{"compound": "a-InGaZnO (In:Ga:Zn = 5:1:6)", "system": "In atom (neighbours O at 2.14, 2.18, 2.19 and 2.21 Å; H at 1.88 Å; nearest metal In at 3.10 Å; 1.88 Å from the defect) at an O vacancy with one H 3.5 Å away (charge 0; as H on metal; the missing O was bonded to 3 In; the metals nearest to the vacant site are In at 2.0 Å, In at 2.3 Å, In at 2.5 Å, In at 2.8 Å and Zn at 3.4 Å)", "method": "HSE06 on r2SCAN geometries", "remark": "not checked against measurements; a learned potential made the glass; it may ionize in a larger cell; this method's Ga and In couplings were 30 to 70% too small in two measured radicals; the isotropic part lacks core polarization; this form is never the stable one in HSE06", "isotropic ¹¹⁵In HFCC [MHz]": 154, "principal ¹¹⁵In hyperfine coupling constant of least magnitude [MHz]": 143, "¹¹⁵In hyperfine coupling tensor principal component (intermediate in magnitude) [MHz]": 144, "largest-magnitude principal value of the ¹¹⁵In hyperfine tensor [MHz]": 175}
{"compound": "amorphous ternary oxide containing indium and zinc in a mole ratio of 1 to 5", "system": "In atom (neighbours O at 2.13, 2.13, 2.15, 2.19 and 2.20 Å; nearest metal Zn at 2.96 Å; 5.37 Å from the defect) at an O vacancy with one H 2.0 Å away (charge 0; as H on metal; the missing O was bonded to 4 Zn; the metals nearest to the vacant site are Zn at 1.9 Å, Zn at 1.9 Å, Zn at 2.3 Å, Zn at 2.4 Å and Zn at 3.4 Å)", "method": "LAK on r2SCAN geometries", "remark": "not checked against measurements; a learned potential made the glass; it may ionize in a larger cell; the isotropic part lacks core polarization; this form is never the stable one in HSE06", "isotropic ¹¹⁵In HFCC [MHz]": 48.9, "principal ¹¹⁵In hyperfine coupling constant of least magnitude [MHz]": 47.9, "¹¹⁵In hyperfine coupling tensor principal component (intermediate in magnitude) [MHz]": 48.0, "largest-magnitude principal value of the ¹¹⁵In hyperfine tensor [MHz]": 51.0}